Calculated properties

SiH3/Ge(100)-p(2×2), clean surface with buckled dimers, molecular adsorption, coverage 0.78 nm⁻² | r2SCAN+rVV10 (remark: this method missed its lab check) | adsorption energy, negative when adsorption is favourable: -2.39 eV